DFT results

Formula & Case & Functional & Result \\
\hline
saddle point for the gas-phase TiBr4 + Al(CH3)3 → Ti(CH3)Br3 + Al(CH3)2Br ligand-exchange reaction & singlet path, step 1 of 2 & ωB97X-D3(BJ) & imaginary frequency magnitude 80 cm-1; Hirshfeld group charge Q of the atoms originating from the first reactant 0.20 e \\
transition state of the gas-phase protolysis Ir(acac)(CO)2 + HCOOH → Ir(HCOO)(CO)2 + Hacac & singlet path; Hacac: acetylacetone (enol), acac: acetylacetonate & ωB97X-D3(BJ) & imaginary frequency magnitude 678 cm-1; Hirshfeld group charge Q of the atoms originating from the first reactant 0.05 e \\
first-order saddle point on the gas-phase protolysis pathway from AlF3 + HCl to AlClF2 + HF & singlet path & ωB97X-D3(BJ) & imaginary frequency magnitude 662 cm-1; Hirshfeld group charge Q of the atoms originating from the first reactant -0.12 e \\
the transition state of the gas-phase oxidative addition Fe(CO)4 + H2 → FeH2(CO)4 & singlet path, step 2 of 2 & ωB97X-D3(BJ) & imaginary frequency magnitude 439 cm-1; Hirshfeld group charge Q of the atoms originating from the first reactant 0.00 e \\
transition state for the gas-phase silylation reaction Al(CH3)2Cl + Si2H6 → Al(SiH3)(CH3)2 + SiH3Cl & singlet path & ωB97X-D3(BJ) & imaginary frequency magnitude 289 cm-1; length of the extra aluminum-silicon bond connecting the two reaction partners 2.82 angstrom; Mayer bond order of the additional Al–Si bond between the two reactants 0.20; Hirshfeld group charge Q of the atoms originating from the first reactant -0.02 e \\
transition state of the gas-phase ligand exchange Cu(Me-amd) + AlCl3 → CuCl + Al(Me-amd)Cl2 & singlet path, step 2 of 2; Me-amd: N,N'-dimethylacetamidinate & ωB97X-D3(BJ) & imaginary frequency magnitude 122 cm-1; length of the extra copper-aluminum bond connecting the two reaction partners 2.47 angstrom; Mayer bond order of the additional Cu–Al bond between the two reactants 0.14; length of the extra copper-chlorine bond connecting the two reaction partners 2.46 angstrom; Mayer bond order of the additional Cu–Cl bond between the two reactants 0.33; Hirshfeld group charge Q of the atoms originating from the first reactant 0.36 e \\
transition state for NH3 + Si(CH3)(OSiH3)3 → CH4 + Si(NH2)(OSiH3)3 in the gas phase & singlet path; second reactant: a molecular model of a methyl; surface modeled: a low-k organosilicate & ωB97X-D3(BJ) & imaginary frequency magnitude 1310 cm-1; length of the extra hydrogen-silicon bond connecting the two reaction partners 1.98 angstrom; Mayer bond order of the additional H–Si bond between the two reactants 0.14; Hirshfeld group charge Q of the atoms originating from the first reactant 0.24 e \\
transition state of the gas-phase reaction MoOF4 + SiH3OH → Mo(OSiH3)(OH)F4 & singlet path; second reactant: a molecular model of a lone silanol, in its smallest model; surface modeled: silica & ωB97X-V & imaginary frequency magnitude 1324 cm-1; Hirshfeld group charge Q of the atoms originating from the first reactant 0.00 e \\
saddle point for the gas-phase MoO2Cl2 + AlH(CH3)2 → MoH(O)2Cl + Al(CH3)2Cl ligand-exchange reaction & singlet path & ωB97X-D3(BJ) & imaginary frequency magnitude 65 cm-1; length of the extra oxygen-aluminum bond connecting the two reaction partners 1.78 angstrom; Mayer bond order of the additional O–Al bond between the two reactants 0.80; Hirshfeld group charge Q of the atoms originating from the first reactant -0.29 e \\
transition state for the gas-phase silylation reaction ZrCl4 + SiH2Cl2 → Zr(SiHCl2)Cl3 + HCl & singlet path & ωB97X-D3(BJ) & imaginary frequency magnitude 384 cm-1; length of the extra zirconium-chlorine bond connecting the two reaction partners 2.75 angstrom; Mayer bond order of the additional Zr–Cl bond between the two reactants 0.36; Hirshfeld group charge Q of the atoms originating from the first reactant -0.08 e \\
transition state of the gas-phase abstraction Ir(MeCp)(chd) + O → Ir(cyclo[C(CH2)CHCHCHCH])(chd) + OH & triplet path; chd: 1,3-cyclohexadiene & ωB97X-D3(BJ) & imaginary frequency magnitude 945 cm-1; Hirshfeld group charge Q of the atoms originating from the first reactant 0.13 e; total spin population on the atoms of the first reactant 0.48 \\
saddle point for the gas-phase MoBr4 + SiH2Cl2 → MoBr3Cl + SiH2BrCl ligand-exchange reaction & triplet path & ωB97X-D3(BJ) & imaginary frequency magnitude 130 cm-1; Hirshfeld group charge Q of the atoms originating from the first reactant 0.07 e; total spin population on the atoms of the first reactant 1.93 \\
abstraction TS for Al(CH3)2Cl(g) + CH3(g) → Al(CH3)2(g) + CH3Cl(g) & doublet path & ωB97X-D3(BJ) & imaginary frequency magnitude 566 cm-1; length of the extra aluminum-carbon bond connecting the two reaction partners 3.80 angstrom; Mayer bond order of the additional Al–C bond between the two reactants 0.17; Hirshfeld group charge Q of the atoms originating from the first reactant -0.09 e; total spin population on the atoms of the first reactant 0.71 \\
transition structure for the gas-phase insertion reaction between WF6 and SiH2 to give W(SiH2F)F5 & singlet path & ωB97X-D3(BJ) & imaginary frequency magnitude 202 cm-1; Hirshfeld group charge Q of the atoms originating from the first reactant 0.12 e \\
the transition state of the gas-phase abstraction Ir(EtCp)(cod) + H → Ir(cyclo[C(CHCH3)CHCHCHCH])(cod) + H2 & doublet path; cod: 1,5-cyclooctadiene & ωB97X-D3(BJ) & imaginary frequency magnitude 1396 cm-1; Hirshfeld group charge Q of the atoms originating from the first reactant 0.04 e; total spin population on the atoms of the first reactant 0.51 \\
transition state of the gas-phase ligand exchange WH2Cp2 + Al(CH3)3 → WH2(CH3)Cp + Al(CH3)2Cp & singlet path & ωB97X-D3(BJ) & imaginary frequency magnitude 106 cm-1; length of the extra tungsten-aluminum bond connecting the two reaction partners 2.70 angstrom; Mayer bond order of the additional W–Al bond between the two reactants 0.39; length of the extra hydrogen-aluminum bond connecting the two reaction partners 1.75 angstrom; Mayer bond order of the additional H–Al bond between the two reactants 0.40; Hirshfeld group charge Q of the atoms originating from the first reactant 0.12 e \\